Simulation summary

[r2SCAN+U] columbite-type Nb₂NiO₆(010) slab: surface energy = 1.1 J/m²
[DFT (r2SCAN)] Al₂CO(102) slab in I4̄2d, #122: surface energy = 2.2 J/m²
[DFT (r2SCAN)] Ru2PtGa4 in I4/mmm, (001) surface: surface energy = 1.2 J/m²
[DFT (r2SCAN)] ScTi6C3O6 in P-31m, (0001) surface: surface energy = 1.3 J/m²
[DFT (r2SCAN)] Ba₈O₂₄Sb₄Sn₃(110) slab in Cmmm, #65: surface energy = 1.1 J/m²
[DFT (r2SCAN)] CO₅Sm₂(110) slab in C2/c, #15 (remark: may be polar): surface energy = 1.1 J/m²
[r2SCAN+rVV10] Sc7Zr2N6 in P-31m, (2-1-11) surface: surface energy = 1.9 J/m²
[DFT (r2SCAN)] Al₆Be₃Co₂Th(101̄0) slab in P6/mmm, #191, NM calculation: surface energy = 1.7 J/m²
[r2SCAN+rVV10] AgAu₂TaTe₄(100) slab in P4̄2c, #112 (remark: may be polar): surface energy = 0.5 J/m²
[DFT (r2SCAN)] As₄HfLu₂Mg(100) slab in I4/mmm, #139: surface energy = 0.7 J/m²
[DFT (r2SCAN)] AlErNi(213̄1) slab in P6̄2m, #189, NM calculation: surface energy = 1.6 J/m²
[r2SCAN+rVV10] As₂Ir₂Sr(103) slab in I4/mmm, #139: surface energy = 0.8 J/m²